When a neutral vacancy on the nickel sublattice in potassium sodium nickel oxide KNa2NiO2 (I4/mmm) (30-atom simulation cell) is calculated with r²SCAN+rVV10, the electronic density of states near the Fermi level (within about 0.4 eV) is 0.198 states/eV per atom, the spin polarisation near the Fermi level is -99.01 %, the net spin magnetization integrated over the cell is 5 Bohr magnetons and the maximum spin magnetic moment on a single atom is 0.951 Bohr magnetons.

When a neutral vacancy on the aluminum sublattice (next to 6 Al, 4 Pt and 4 Ru) in intermetallic RuRhPt2Al4 (P4mm) (32-atom simulation cell) is calculated with hybrid DFT (HSE06), the electronic density of states near the Fermi level (within about 0.4 eV) is 0.228 states/eV per atom.

When a neutral Mg-on-La antisite (site 1 of 5) in MgLa12Al3 (P4/mmm) (32-atom cell) is calculated with DFT (r2SCAN), the electronic density of states near the Fermi level (within about 0.4 eV) is 1.127 states/eV per atom.

We ran rev-vdW-DF2 on a neutral vacancy on the tantalum sublattice in tantalum palladium carbide Ta2PdC (R-3m) (28-atom simulation cell) and found that its electronic density of states near the Fermi level (within about 0.4 eV) is 0.528 states/eV per atom.

When the hafnium telluride HfTe (P4/nmm) is calculated with r²SCAN+SOC, the electronic density of states near the Fermi level (within about 0.4 eV) is 0.574 states/eV per atom.

We ran DFT (r2SCAN) on a neutral As vacancy in NpAsSe (P4/nmm) (24-atom cell) and found that its electronic density of states near the Fermi level (within about 0.4 eV) is 0.641 states/eV per atom, its spin polarisation near the Fermi level is 82.59 % and its maximum spin magnetic moment on a single atom is 3.759 Bohr magnetons.

We ran hybrid DFT (HSE06) on intermetallic Y2ZnAl (Fm-3m) and found that its electronic density of states near the Fermi level (within about 0.4 eV) is 0.473 states/eV per atom.

When a neutral sulfur-on-platinum antisite defect (next to 4 Se and 2 Te) in Pt4SSe5Te2 (Pm) (24-atom simulation cell) is calculated with OFR2, the electronic density of states near the Fermi level (within about 0.4 eV) is 0.254 states/eV per atom.

We ran hybrid DFT (HSE06) on substitutional selenium on the carbon site in vanadium aluminum carbide V4AlC2 (Cmcm) (substitution level 1/12) and found that its electronic density of states near the Fermi level (within about 0.4 eV) is 0.410 states/eV per atom.

We ran BEEF-vdW on intermetallic MnRh6In5 (Cmmm) and found that its electronic density of states near the Fermi level (within about 0.4 eV) is 0.389 states/eV per atom, its spin polarisation near the Fermi level is 0.94 % and its maximum spin magnetic moment on a single atom is 3.926 Bohr magnetons.

We ran hybrid DFT (HSE06) on La6In2Au10Ag3Ga9 (P2) (widely separated impurity pair) and found that its electronic density of states near the Fermi level (within about 0.4 eV) is 0.418 states/eV per atom.

When MoCr7 (R-3m) is calculated with DFT (PBEsol), the electronic density of states near the Fermi level (within about 0.4 eV) is 0.824 states/eV per atom.